Calculated properties

monoclinic ZrO2 (space group P2_1/c), La_Zr defect, charge -1, atom: Zr with 7 O at 1.98 to 2.27 Å, 4.0 Å from the defect by HSE06 ΔSCF on r2SCAN geometries (remark: such values missed their lab check, which had only other elements) → Zr 3d core-level shift relative to the perfect crystal -0.31 eV
gaseous Si(NMe2)3(OEt), name: tris(dimethylamino)(ethoxy)silane by ωB97M-V without VV10//ωB97X-D3(BJ) (remark: not checked against measurements) → isotropic static electronic polarizability 22.7 Å3
*SiI3N(C(CH3)(NCH3))(CH3) → *Me-amd + *SiI3 on NiSi(111) (Ni/Si-term.), Me-amd: N,N'-dimethylacetamidinate by optB88-vdW//rev-vdW-DF2 (remark: the same calculation in rev-vdW-DF2 missed its lab check; a lower path, on which other bonds change too, may exist; only an estimate, as no saddle converged) → transition-state energy relative to the gas-phase reactant -0.59 eV
an interstitial O2 molecule in amorphous InGaZnO4, at a site beside a void where it rests at charge 0 as a triplet O2 molecule, with O bonded to no metal, and O bonded to no metal by HSE06 (relaxed in HSE06) (remark: a learned potential made the glass; not checked against measurements, and a related check on crystals missed; one site in one model; includes a lasting rearrangement of the glass) → defect correlation energy U_eff -0.06 eV
La2O3 (space group P-3m1), A-type structure, in shear on (11-20) along [0001], other stresses relaxed by RPBE (remark: the indices depend on the axes' setting, which may be turned 180° about c from the usual one) → shear force per unit deformed area at 21% shear strain 3.63 GPa, shear force per unit deformed area at 24.5% shear strain 4.02 GPa, shear force per unit deformed area at 28% shear strain 4.40 GPa, shear force per unit deformed area at 31.5% shear strain 4.80 GPa, shear force per unit deformed area at 35% shear strain 5.18 GPa, shear force per unit deformed area at 38.5% shear strain 5.54 GPa
gaseous InH3, name: indium trihydride by ωB97X-D3(BJ) → distance from central In to ligand H 1.719 angstrom, θ(H–In–H) 120 deg
gaseous CoCl, name: cobalt monochloride by ωB97M-V//ωB97X-D3(BJ) → contribution of cobalt 4s atomic orbitals to the molecular orbital holding the excess electron in the relaxed anion 71 %, contribution of chlorine 3p atomic orbitals to the molecular orbital holding the excess electron in the relaxed anion 10 %, fraction of the relaxed anion's excess-electron orbital outside the occupied free-atom shells 15 %, root-mean-square radius of the excess electron's orbital at the optimized anion geometry 2.1 angstrom
Sr-doped monoclinic ZrO2 (P21/c) with Sr on 3.12% of cation sites and charge-compensating vacancies on 1.56% of O sites, εxx = εyy = +2% referred to the polar phase's (001) plane, this phase's own lowest-energy orientation, one SQS realization, Zr31SrO63 by PBEsol (remark: not checked against measurements) → calculated energy gap (counting any defect levels) 3.66 eV
gaseous CH3CBrCH3 by ωB97M-V//ωB97X-D3(BJ) (remark: not checked against measurements) → adiabatic IP 7.11 eV
the aqueous cleavage of the Si-O bond of Si(OH)2F-OSi(OH)3 (a cluster model of SiO2) by water, 3 further explicit waters, in pure water, associative path by ωB97M-V/SMD//B3LYP-D4 (remark: this method missed its lab check) → Gibbs free energy change from the separated reactants to the product complex at 25 °C 16.6 kJ/mol
Ca/Hf co-substituted wurtzite AlN with cation-site fractions of 8.33% Ca and 8.33% Hf, (0001) layer biaxially strained by +3%, one Al40Ca4Hf4N48 quasirandom cell, no configurational averaging by LDA (remark: the same calculation in r2SCAN+rVV10 missed its lab check) → electromechanical coupling coefficient k_t² 26.3 %
amorphous gallium-zinc oxide (1:1 Ga:Zn), H atom (neighbours Zn at 1.60 Å (which has 3 O), Zn at 1.92 Å (3 O); nearest O at 2.51 and 2.68 Å) at an O vacancy holding one H (charge -1; as H on metal; the missing O was bonded to 1 Ga and 3 Zn; nearest metals Ga at 1.5 Å, Zn at 1.7 Å, Zn at 1.8 Å, Zn at 2.0 Å and Ga at 3.3 Å) by r2SCAN (remark: such values missed their lab check, which had only other elements; a learned potential made the glass; metals trap two of the electrons, and in HSE06 such forms are almost never as stable as charge +1) → electric quadrupole coupling constant C_Q of the ²H nucleus 0.049 MHz, ηQ 0.49
the aqueous cleavage of the Si-Si bond of Si(SiH3)F2-SiH3 (a cluster model of silicon) by HF, 6 further explicit waters, etchant at 1 mol/L, associative path by LC-ωPBE-D3(BJ)/SMD//B3LYP-D4 (remark: this method missed its lab check) → ΔG(separated reactants → reactant complex) at 25 °C 28.3 kJ/mol, ΔG of TS1 for Si-F bond formation at 25 °C with respect to the separate reactants 30.2 kJ/mol, relative Gibbs energy of intermediate 1 (adduct, 25 °C, separated reactants = 0) 9.7 kJ/mol, ΔG(TS2, Si–Si cleavage) vs. separated reactants at 25 °C 97.8 kJ/mol, ΔG of the second intermediate vs. separated reactants (bond broken, new group bound to the center, 25 °C) 91.5 kJ/mol, Gibbs free energy change from the separated reactants to the product complex at 25 °C -100.9 kJ/mol
first transition state in the aqueous oxidation of the Ga-P bond of Ga(OH)2(H2O)-PH2 (a cluster model of GaP) by H2O2 with H3O⁺, 3 further explicit waters, etchant at 1 mol/L, its parts already together, multistep oxidation; at this point: P-O forms, O-O breaks and 2 H transfers by ωB97M-V/SMD//B3LYP-D4 (remark: probably too high, as this functional overestimates saddles with a long O-O bond) → Wiberg bond index (WBI) for the Ga-P bond to the departing group 0.93, IAO atomic charge at the Ga centre 1.15 e, charge of the departing P atom in the intrinsic atomic orbital basis 0.04 e
hydroxylated (-111) face of monoclinic-phase HfO2 bearing 2.3 terminal and 2.3 bridging OH groups per square nanometer, N atom (bonded to N) of intact adsorbed N2O, 0.76 nm⁻² coverage by r2SCAN on r2SCAN+rVV10 geometries (remark: less sure, as electrons probably drifted into a level that the hole pulls down) → net Bader charge of the core-ionized nitrogen atom, core-hole charge included -0.15 e, number of electrons gained by the adsorbate on core-hole formation from Bader analysis, which overestimates the charge transfer 0.31
(CH3)2NNH2* + O* → CH3N(CH2)NH2* + OH* on Ru(0001) by harmonic transition-state theory on optB88-vdW//rev-vdW-DF2 (remark: the same calculation in rev-vdW-DF2 missed its lab check on barriers) → log10 of the forward reaction rate per site in s⁻¹ at unit coverages and 200 °C -1.8, log10 of the forward reaction rate per site in s⁻¹ at unit coverages and 300 °C 0.7, log10 of the forward reaction rate per site in s⁻¹ at unit coverages and 400 °C 2.4, 300 °C reverse rate constant per site at unit coverages, log10(k/s⁻¹) 3.1
clean Co(0001) surface, surface Co atom (bonded to 9 Co, and to C of the adsorbate; 0.1 Å above the adsorbate-free surface's top heavy atom; one of 2 alike) beside reacted CoCp2 (split into C10H8Co (on Co) and 2 × H (on Co)), 1.19 nm⁻² coverage by RPBE ΔSCF on r2SCAN+rVV10 geometries (remark: its lab check passed, but had no case like this; other products may be lower; about the mean of a spin-split line) → Co 2p3/2 core-level shift with respect to the substrate line 0.01 eV
one boron atom replacing silicon in the outermost plane of the silicon-terminated (111) face of TiSi2 in the C54 structure, axis convention a < b < c by rev-vdW-DF2 (remark: this method missed its lab check on pure metals; the clean surface is partly reconstructed) → E_form(B_Si) with respect to BH3(g) − 3/2 H2(g) and solid Si -0.20 eV, seg. energy (ref. like site at depth 4.4 Å, negative favors this site) -0.51 eV
AlN(10-10), with one NH2 on each top Al and one H on each top N, reaction N-H* + HfCl4 → N-HfCl3* + HCl (first ligand exchange), 0.93 nm² cell by transition-state theory on rev-vdW-DF2//r2SCAN+rVV10 (remark: r2SCAN+rVV10 missed its lab check on barriers; other bonds change too; the products lie above the transition state) → lg(k/s⁻¹), adsorbed state → TS, at 100 °C 2.7, lg(k/s⁻¹), adsorbed state → TS, at 200 °C 4.7, lg(k/s⁻¹), adsorbed state → TS, at 300 °C 6.1, lg(k/s⁻¹), adsorbed state → TS, at 400 °C 7.0
zinc-blende AlP (space group F-43m), vacancy on Al's site, charge -3, no free-carrier scattering by r2SCAN + T-matrix and Boltzmann transport (remark: this method missed its lab check on dopants that give free carriers; the defect's scattering is probably a little low; the change in the bonds probably reaches beyond the atoms calculated; a lower structure may have been missed; this charge state may not be the stable one) → kL (300 K, defect conc. 1e17 cm⁻³) 105 W/(m K), lattice thermal conductivity (LTC) with 1 × 10^18 defects/cm^3 at T = 300 K 103 W/(m K), phonon contribution to the thermal conductivity at 300 K with 1 × 10¹⁹ defects per cm³ 86.2 W/(m K), κL at 300 K with 1 × 10²⁰ defects/cm³ 44.3 W/(m K), κL at 300 K with 1 × 10²¹ defects/cm³ 15.2 W/(m K)
Si(001)-(2×1), bare except at the reaction site, reaction Cl* + H* → HCl(g) (recombinative desorption) at facing atoms of two dimer rows (Ge-Cl and Ge-H), 2.36 nm² surface cell by transition-state theory on RPBE//r2SCAN+rVV10 (remark: r2SCAN+rVV10 missed its lab check on barriers; a state with two lone dangling bonds may have a lower, spin-polarized form; the products lie above the transition state) → decadic logarithm of the kinetic constant for passing over the barrier, k in s⁻¹, at 400 °C 5.6, decadic logarithm of the kinetic constant for passing over the barrier, k in s⁻¹, at 600 °C 7.4, decadic logarithm of the kinetic constant for passing over the barrier, k in s⁻¹, at 800 °C 8.5, decadic logarithm of the kinetic constant for passing over the barrier, k in s⁻¹, at 1000 °C 9.3
dehydrated amorphous SiO2 with strained, exposed Si sites and 1.4 free OH/nm², C atom (bonded to 3 H and O; one of 3 alike) of intact adsorbed Si(nPr)(OMe)3, 0.69 nm⁻² coverage by HSE06 ΔSCF on r2SCAN+rVV10 geometries (remark: its lab check passed, but had no case like this; one small patch, and a learned potential made the glass; the surface is metastable, as it has a lower form) → C 1s XPS binding energy referred to the vacuum level of the surface before adsorption and calibrated to a single measured peak 292.90 eV
wurtzite ZnO (space group P6_3mc), Cr_Zn defect, charge +2, spin 1, about C3v symmetry, nucleus: Cr with 4 O at 1.78 to 1.79 Å, part of the defect and with the most spin by PBEsol on HSE06 geometries (remark: transition-metal guests' couplings missed their lab check; the orbital term is left out, and may be large) → ⁵³Cr isotropic hyperfine parameter a 22.9 MHz, anisotropic hyperfine constant b of ⁵³Cr (A∥ = a + 2b) -1.49 MHz
Rh (space group Fm-3m), isolated 1.21 nm thick (110) slab, 9-atomic-layer slab, ordered Cl adsorption on the top side at a coverage of 9.8 × 10¹⁴ atoms/cm² by PBEsol on rescaled r2SCAN geometries (remark: functionals differ widely on its moments) → density of states at the Fermi energy per conductor atom 1.46 states/(eV atom)